Simulation summary

formula & space group & functional & CBM effective mass [m0] \\
\hline
orthorhombic GaK2Sb2 & Pnma, #62 & r²SCAN+rVV10 & 0.91 \\
monoclinic C11H22INO2 & P21, #4 & r²SCAN+rVV10 & 1.40 \\